First-principles data

Crystal & Symmetry & Case & Theory & Remark & Result \\
\hline
gaseous Ga(OEt)2 & - & name: diethoxogallium & binary-encounter-Bethe (BEB) theory on Hartree-Fock orbitals with an ωB97M-V threshold & not checked against measurements & total electron-impact ionization cross section Q$_{ion}$(10 eV) 0.181 Å²; total electron-impact ionization cross section Q$_{ion}$(12 eV) 0.436 Å²; total electron-impact ionization cross section Q$_{ion}$(15 eV) 1.62 Å²; total electron-impact ionization cross section Q$_{ion}$(20 eV) 4.84 Å²; total electron-impact ionization cross section Q$_{ion}$(30 eV) 10.0 Å²; total electron-impact ionization cross section Q$_{ion}$(50 eV) 14.8 Å² \\
clean Si(001)-2×1, strained by −1.5% in its plane & - & reaction Ge (adatom) + Si (top layer) → Ge (top layer) + Si (adatom) (incorporation of an adatom), 2.29 nm² cell & rev-vdW-DF2//r2SCAN+rVV10 & not checked against measurements & energy of incorporation, negative when favorable 0.05 eV \\
cubic RhAl & #221 & anti-site disordering, degree of long-range order η = 0.00, 1 for perfect order, 0 for a random alloy & LDA on PBEsol geometries & the lattice partly rebuilt itself on relaxing; a cell changed shape, which a film might not allow; not fully relaxed & density of states at the Fermi level 0.51 states/(eV atom); total energy per atom referenced to the perfect lattice 0.448 eV per atom \\
(0001) surface of rhenium carrying 1.0 O per nm² on the terrace & - & etch step *ReO2 + *O → ReO3(g) (the Re is an adatom, and takes O from the terrace), 1.05 nm² slab cell & r2SCAN+rVV10 & - & interatomic Re-O distance in the activated complex (bond made by the reaction) 2.04 Å; length of the shortest of 3 scissile Re-O bonds in the transition-state geometry 2.12 Å; length of the longest of 3 scissile Re-O bonds in the transition-state geometry 4.47 Å; lower-bound estimate of the imaginary harmonic frequency at the transition state 79 cm^-1 \\
atomic N overlayer on the mixed Sc/Si termination of ScSi(010) (axis convention c < a < b) & - & slab cell with a surface area of 1.16 nm² & harmonic free energies on RPBE//rev-vdW-DF2 & not checked against measurements; rough, and ignores reactions; a lower bound, as no denser layer was counted & equilibrium coverage at 200 °C and 10 Pa N$_{2}$ 13.8 per nm²; equilibrium coverage at 300 °C and 10 Pa N$_{2}$ 13.8 per nm²; equilibrium coverage at 400 °C and 10 Pa N$_{2}$ 13.8 per nm² \\
monoclinic HfO$_{2}$ & #14 & Mg–vacancy complex (Mg$_\text{Hf}$–V$_\text{O}$), charge +1, spin 1/2, on the O site with 3 Hf at a mean 2.08 Å, about C1 symmetry, nucleus: Hf with 7 O at 2.02 to 2.24 Å, 2.18 Å from the atom with the most spin & HSE06 & this charge is never the stable one; the isotropic part lacks core polarization & ¹⁷⁷Hf Fermi contact hyperfine interaction -16.3 MHz; ¹⁷⁷Hf anisotropic hyperfine parameter b (A∥ = a + 2b) -0.63 MHz \\
phosphorus at the (10$\bar{1}$2)[1$\bar{2}$10] symmetric tilt grain boundary in hcp ruthenium & - & lowest-energy site, one solute atom per 0.69 nm² & r2SCAN & - & nearest Ru neighbor distance of the P solute 2.47 Å; net atomic charge of the P solute (Bader) -0.33 e; Voronoi volume of the P solute 12.4 Å3 \\
bare C54-phase TiSi$_{2}$(001) & - & reaction Hf(OtBu)4 → C16H35HfO4* + H* (by C-H scission; Hf(OtBu)4 = tetrakis(tert-butoxo)hafnium), surface cell area 1.57 nm², p = 10 Pa & transition-state theory on r2SCAN+rVV10 & this method missed its lab check on sticking probabilities; the slab has a lower form; with estimated vibrations & activation energy for reaction out of the adsorbed state from the Arrhenius equation at 250 °C 0.72 eV; lg(A/s⁻¹) for the forward reaction of the adsorbed reactant, T = 250 °C 12.2; decadic logarithm of the rate coefficient in s⁻¹ for reaction out of the adsorbed state at 250 °C 5.3; log10(k$_{rev}$/s⁻¹) at 250 °C 9.8; log10 of the reaction probability at 250 °C 0.0 \\
wurtzite GaN & P63mc & Sn on Ga's site next to interstitial H, charge 0, Cs symmetry, local vibrational mode: the 2nd highest of 3 & HSE06 at r2SCAN's lattice & - & vibrational wavenumber in the harmonic approximation using a cell with 72 sites and a single k point 1329 cm^-1 \\
PtSn4 & Ccce & r2SCAN structure, axes c < a < b & HSE06 + Boltzmann transport with a constant mean free path & the same calculation in r2SCAN missed its lab check & Hall carrier density at 295 K from the absolute value of the average Hall coefficient 2.35 ×10²² cm⁻³; 295 K Hall mobility per nm of MFP 1.03 cm² V⁻¹ s⁻¹ \\
hydrogenated amorphous silicon carbon nitride (SiCN:H) with 21 at.% H (model composition Si$_{46}$N$_{32}$C$_{26}$H$_{28}$) & - & one NO molecule, lowest-energy site in one cell, centered 2.41 Å from the nearest atom of the pristine glass, shortest contact O–H 2.35 Å & r2SCAN on r2SCAN+rVV10 geometries & not checked against measurements; the glass is a bond-switching model; the search can miss sites where the gas takes an electron or reacts; for the intact gas, which may also react with the glass & solution energy E$_{sol}$ (gas-phase reference, negative = bound) -0.11 eV \\
melt-quenched amorphous InGaZnO$_{4}$ (quench rate 270 K/ps) & - & Zn atom (neighbours O at 1.96, 2.03, 2.05 and 2.07 Å; H at 1.74 Å; nearest metal Zn at 2.74 Å; 1.74 Å from the defect) at interstitial H (charge 0; as H on metal; nearest metals Zn at 1.7 Å, In at 2.1 Å, Ga at 2.7 Å, Zn at 2.8 Å and Ga at 3.0 Å) & LAK on r2SCAN geometries & a learned potential made the glass; the structure isn't a minimum in HSE06; this form is never the stable one in HSE06 & s-projected atomic spin population (PAW sphere) -0.006 electrons; atomic p spin population (PAW sphere) 0.000 electrons; spin-up minus spin-down d occupation in the atom's PAW sphere 0.068 electrons \\